First-principles data

## rock salt InSb (Fm-3m)
PBE+SOC results
average DOS within approximately ±0.2 eV of the Fermi level: 0.551 states/eV per atom
average Fermi velocity: 9.948 10⁵ m/s

## PbGeSe3 (P3m1), (0001) in-plane biaxial strain of +3%
PBE results
average DOS within approximately ±0.2 eV of the Fermi level: 0.496 states/eV per atom

## B2 CuPd (Pm-3m), at 12 GPa
revPBE results
remark: doubtful
average DOS within approximately ±0.2 eV of the Fermi level: 0.642 states/eV per atom

## Nb2ZrHf2N5 (I4mm)
WC results
average DOS within approximately ±0.2 eV of the Fermi level: 0.351 states/eV per atom

## Nb2CaBaO6 (P4/mmm), +1.5% uniaxial strain parallel to [100]
r2SCAN results
average DOS within approximately ±0.2 eV of the Fermi level: 0.252 states/eV per atom
E_strained − E_unstrained: 2.362 meV per atom
axial stress under uniaxial loading (tensile positive): 3.958 GPa

## FeNi3 (R-3m), at 3 GPa
r2SCAN results
average DOS within approximately ±0.2 eV of the Fermi level: 0.905 states/eV per atom
average Fermi velocity: 3.518 10⁵ m/s
spin polarisation of the electronic states near the Fermi level: -69.78 %
maximum local spin moment: 2.767 Bohr magnetons
experiment: FeNi3 (Cu3Au type (L1_2), Pm-3m) at ambient pressure: ordered moment = 2.97 μB (for Fe, 298 K, neutron diffraction and magnetization)

## MnP-type PtGe
LDA results
average DOS within approximately ±0.2 eV of the Fermi level: 0.256 states/eV per atom

## PdNiGeSi (Pmn21), -2% biaxial strain in the (001) plane
PBEsol results
average DOS within approximately ±0.2 eV of the Fermi level: 0.286 states/eV per atom
E_strained − E_unstrained: 8.774 meV per atom
direction-averaged in-plane stress σ_ip (positive for tension): -5.020 GPa

## CsCl-type PtHf
PBE results
average DOS within approximately ±0.2 eV of the Fermi level: 0.802 states/eV per atom
average Fermi velocity: 6.260 10⁵ m/s

## Al2TaScAs2 (F222)
PBE+SOC results
average DOS within approximately ±0.2 eV of the Fermi level: 0.436 states/eV per atom

## Cu2NiAg (F-43m), at 10 GPa
LDA (VWN) results
average DOS within approximately ±0.2 eV of the Fermi level: 0.428 states/eV per atom
average Fermi velocity: 6.088 10⁵ m/s

## NbN (P6_3mc)
PBE results
average DOS within approximately ±0.2 eV of the Fermi level: 0.301 states/eV per atom
average Fermi velocity: 3.339 10⁵ m/s

## Al3WN4 (P2/m)
rSCAN results
average DOS within approximately ±0.2 eV of the Fermi level: 0.257 states/eV per atom

## LiCu3 (I4/mmm)
PBE+D3(BJ) results
average DOS within approximately ±0.2 eV of the Fermi level: 0.294 states/eV per atom
average Fermi velocity: 9.022 10⁵ m/s

## Sn2SbAuTe5 (P3m1), with the lattice vectors of Ge2SbAuTe5
rev-vdW-DF2 results
average DOS within approximately ±0.2 eV of the Fermi level: 0.550 states/eV per atom

## PtTe (P63/mmc)
r2SCAN results
average DOS within approximately ±0.2 eV of the Fermi level: 0.545 states/eV per atom
average Fermi velocity: 6.524 10⁵ m/s